Computed values

Formula  Symmetry  Case  Functional  Remark  Result
ordered ZrS1.5Te0.5  C2/m  neutral tellurium vacancy (V_{Te}), 36-atom host supercell, chemical potentials taken from the elemental phases  rVV10  -  defect formation energy 2.01 eV
Au5Ag6Cu  Immm  -  PET-OMat-S (machine-learned potential)  -  lowest Γ-point phonon frequency excluding acoustic modes (imaginary reported as negative) 44.34 cm^-1
Mg2C3  Pnnm  Na substituting for Mg, 1 in 16  DD-r²SCANH  doubtful: the run may have ended in a false, metastable or unconverged electronic or spin state  calculated widest gap in the density of states around EF 2.019 eV; total spin moment ms of the cell 0.500 Bohr magnetons; highest spin magnetic moment among all atomic sites 0.063 Bohr magnetons
AsBeHSr  P3m1  (11-20) surface plane, 9.9 Å thick film  PBEsol+D3(BJ)  -  conduction band minimum below the vacuum level 2.91 eV
strontium tin oxide  Imma  -  DFT (PBEsol)  -  lowest photon energy hν with α ≥ 10 μm⁻¹ 3.163 eV; reflectivity at 589 nm 15.23 %; refractive index at 589 nm 2.280; k at 589 nm 0.003; refractive index at 193 nm 2.460; k at 193 nm 0.754
Hf3Si2 (hafnium silicide)  P4/mbm  neutral hafnium self-interstitial (Hf_{i}), simulation box of 30 atoms  DFT (PBEsol)  -  density of states N(E) averaged over approximately EF ± 0.4 eV 0.510 states/eV per atom
HfPdCuIn intermetallic  F-43m  (110) surface plane, 13.6 Å thick film  HSE06 hybrid DFT  -  density of states N(E) averaged over approximately EF ± 0.2 eV 0.383 states/eV per atom
calcium zirconium oxide  R-3  (10-11) surface plane, 9.2 Å thick film  DFT-LDA  doubtful: it includes the strain energy of another functional's geometry  E_surf 1.43 J/m2
NbW4AlN6 (niobium tungsten aluminum nitride)  P3m1  neutral aluminum antisite on the tungsten site (Al_{W}) (site 3 of 4), 48-atom host supercell, chemical potentials taken from the elemental phases  DFT (PBEsol)  -  defect formation energy -0.22 eV
TiVW intermetallic  P4/nmm  (100) surface plane, 6.2 Å thick film  DFT-LDA  -  density of states N(E) averaged over approximately EF ± 0.2 eV 1.258 states/eV per atom
HfSeHBr  R3m  sheet, 1 layer  rVV10  doubtful  conduction band minimum below the vacuum level 4.10 eV
ordered PbS0.625Se0.375  P2/m  phosphorus at the selenium position (P_{Se}) (site 1 of 2), 1/6 substitution  PET-OMat-S (machine-learned potential)  -  substitution energy E_sub 1.62 eV
NiBiF5 (nickel bismuth fluoride)  C2/c  iron at the nickel position (Fe_{Ni}), 1/4 substitution  PBEsol+DMFT  not the ground state  long-time d-shell moment in the paramagnet (maximum over sites) 3.889 Bohr magnetons; largest unscreened (instantaneous) d-shell local moment 3.902 Bohr magnetons
Sc2CrH6 (scandium chromium hydride)  Fm-3m  (111) surface plane, 7.5 Å thick film  HSE06 hybrid DFT  -  separation of the film's two opposite outermost atomic planes 5.733 angstrom; closest atom–atom distance 1.683 angstrom
C6N2Ti7W  Pm  hafnium at the titanium position (Hf_{Ti}) (site 1 of 7), 1/14 substitution  DFT (PBEsol)  -  substitution energy E_sub 0.30 eV
NNbO  C2/m  -  DFT-LDA  -  me* 0.74 mₑ
RuIr2Co intermetallic  I4/mmm  (100) surface plane, 5.6 Å thick film  HSE06 hybrid DFT  -  calculated VBM–CBM gap 0.00 eV
CaZrN2 (calcium zirconium nitride)  Imma  -  HSE06 hybrid DFT  -  formation enthalpy -1.45 eV per atom
ordered ZnSe0.2Te0.8  I-4m2  (100) surface plane, 8.5 Å thick film  vdW-DF2  -  calculated min. direct gap 1.351 eV
BaPtPdAl2 intermetallic  Cmme  (110) surface plane, 8.9 Å thick film  HSE06 hybrid DFT  -  density of states N(E) averaged over approximately EF ± 0.2 eV 0.425 states/eV per atom
B3Ca4LuO10  Cm  neutral oxygen vacancy (V_{O}) (site 5 of 6), 36-atom host supercell, chemical potentials taken from the elemental phases  r²SCAN+D4  -  defect formation energy 6.73 eV
ordered Sr0.5Ca0.5NbO3  I-42m  (100) surface plane, 5.6 Å thick film  r2SCAN meta-GGA  -  workfunction 2.76 eV
AsSb2Sc4Te  P2/m  cobalt at the arsenic position (Co_{As}), 1/4 substitution  r2SCAN meta-GGA  -  density of states N(E) averaged over approximately EF ± 0.4 eV 0.324 states/eV per atom
AlBiSe (aluminum bismuth selenide)  P2_1/m  nanosheet, number of layers: 2  HSE06+D3  -  conduction band minimum below the vacuum level 3.28 eV